DFT results

Formula & Case & Functional & Remark & Result \\
\hline
As_Ru defect 0.2 Å beneath the CsCl-type RuSi(110) surface with mixed Ru/Si termination & arsenic relaxes away from the ideal site & rev-vdW-DF2 & this method missed its lab check on pure metals; metastable, as the impurity lies lower away from the site & substitutional impurity formation energy (μ_As set by gaseous AsH₃ minus 3/2 H₂, μ_Ru by bulk solid Ru) 0.45 eV; segregation energy relative to the equivalent site 4.2 Å below the surface (negative if this site is favored) -3.00 eV \\
single aluminum atom substituted into the ruthenium lattice 4.6 Å beneath the (10-10) face & - & RPBE on rescaled rev-vdW-DF2 geometries & the same calculation in rev-vdW-DF2 missed its lab check on pure metals & reaction energy ΔE for host + Al(s) → Al-substituted host + Ru(s) -0.66 eV \\